Computed values

an extra S atom in amorphous TaN (mean over cells) was studied in r2SCAN on a learned potential's geometries (remark: a learned potential made the glass; too high, as those sites weren't relaxed in DFT), where its median site energy of the other sites relative to the most stable site equals 4.02 eV. Within r2SCAN on a learned potential's geometries, an excess carbon atom in a-TaN (average over structural realizations) (remark: a learned potential made the glass; too high, as those sites weren't relaxed in DFT) is found to have a median site energy of the other sites relative to the most stable site of 3.94 eV.